Simulation summary

Compound	Case	Functional	Remark	Result
glassy Ta₃N₅	one N2 molecule, at one cell's lowest site, centred 1.84 Å from the nearest atom of the undisturbed glass, closest contact N to N 2.31 Å, at rest	r²SCAN+rVV10	a learned potential made the glass; bonds of the glass change; for the intact gas, which may also react with the glass	Bader charge of the molecule -0.13 e; bond length in the molecule 1.115 Å; largest displacement of an atom of the glass 0.72 Å; strain energy of the glass 0.84 eV
amorphous InGaZnO4	one N2 molecule, at one cell's bottleneck, centred 1.25 Å from the nearest atom of the undisturbed glass, closest contact N to O 2.21 Å, at the transition state	r²SCAN+rVV10	a learned potential made the glass; bonds of the glass change; what the saddle joins is unconfirmed; the barrier is only a lower bound for its path; a lower path may be missing	Bader charge of the molecule -0.14 e; bond length in the molecule 1.120 Å; largest displacement of an atom of the glass 1.58 Å; strain energy of the glass 3.10 eV; strain energy that stays once the gas is removed 0.48 eV
amorphous SiBCN with 8% H (modelled as Si28B24N54C8H10)	one NO molecule, at one cell's lowest site, centred 2.88 Å from the nearest atom of the undisturbed glass, closest contact N to N 2.73 Å, at rest	r²SCAN+rVV10	the glass is a bond-switching model; bonds of the glass change; the search can miss sites where the gas takes an electron or reacts; for the intact gas, which may also react with the glass; counted from a lower form of the glass	Bader charge of the molecule -0.07 e; share of the free molecule's spin that stays on it 0.96; bond length in the molecule 1.166 Å; largest displacement of an atom of the glass 0.75 Å; strain energy of the glass 0.02 eV